| crystal | case | functional | remark | result |
|---|---|---|---|---|
| gaseous GeH3F⁻ | doublet, anion of: fluorogermane | ωB97X-D3(BJ) | the ion is at best metastable | highest Hirshfeld spin population on one H atom 0.17; Hirshfeld spin population on the F atom 0.14 |
| gaseous InH2Cl⁺ | doublet, cation of: chlorodihydridoindium | ωB97X-D3(BJ) | - | highest Hirshfeld spin population on one H atom 0.77; Hirshfeld spin population on the Cl atom 0.05 |
| gaseous ZrH3Cl⁺ | doublet, rearranged, cation of: chlorotrihydridozirconium | ωB97X-D3(BJ) | - | highest Hirshfeld spin population on one H atom 0.04; Hirshfeld spin population on the Cl atom 0.01 |
| gaseous SnH3Cl⁻ | doublet, anion of: chlorotrihydridotin | ωB97X-D3(BJ) | - | highest Hirshfeld spin population on one H atom 0.15; Hirshfeld spin population on the Cl atom 0.19 |
| gaseous TaH2F3⁺ | doublet, rearranged, cation of: trifluorodihydridotantalum | ωB97X-D3(BJ) | - | highest Hirshfeld spin population on one H atom 0.03; Hirshfeld spin population on each F atom 0.01 |